Calculated properties

TaW₂Mo₅ (space group I4/mmm) | r2SCAN+SOC | near-Fermi-level density of states (DOS, window half-width ≈ 0.4 eV) 0.450 states/eV per atom
LaYRu₂Si₂ (space group P4mm), Gd_Y, 1 in 4 | r2SCAN | near-Fermi-level density of states (DOS, window half-width ≈ 0.4 eV) 0.612 states/eV per atom | spin polarization around the Fermi energy -1.04 % | net spin magnetisation per cell 7.944 Bohr magnetons | largest local spin magnetic moment μ_spin 6.894 Bohr magnetons